- Fm-3m TiN(100) on C2/c Y2GeO5(10-1): r2SCAN+rVV10 (remark: this method failed a lab check: work of separation) W_sep 1.06 J m-2
- monoclinic SrSiO₃ (101̄)/monoclinic Ba₃As₁₄ (001): r2SCAN+rVV10 W_sep 0.356 J m-2, d_min (film–substrate) 2.60 angstrom, interface dipole Δ -0.669 eV
- P63/mmc Ti3Al(0001) on P63/mmc BN(0001): r2SCAN+rVV10 (remark: this method failed a lab check: work of separation) W_sep 0.386 J m-2
- hexagonal WS₂ (0001)/orthorhombic OsAs₂ (001): r2SCAN+rVV10 W_sep 0.738 J m-2, d_min (film–substrate) 2.37 angstrom, interface dipole Δ -0.141 eV
- hexagonal WSe₂ (0001)/hexagonal InGaO₃ (0001): r2SCAN+rVV10 W_sep 0.302 J m-2, d_min (film–substrate) 3.20 angstrom, interface dipole Δ -0.190 eV
- hexagonal MoTe₂ (0001)/tetragonal Ca₂ZnN₂ (001): r2SCAN+rVV10 W_sep 0.526 J m-2, d_min (film–substrate) 3.32 angstrom, interface dipole Δ 2.05 eV
- P63/mmc AuSn(10-11) on P42/mnm ZnSb2O6(100): r2SCAN+rVV10 (remark: this method failed a lab check: work of separation) W_sep 1.37 J m-2
- monoclinic Ni₃Sn₄ (001)/orthorhombic NiSi (111): r2SCAN+rVV10 W_sep 2.83 J m-2, d_min (film–substrate) 2.25 angstrom, work function of Ni₃Sn₄ minus that of NiSi -0.100 eV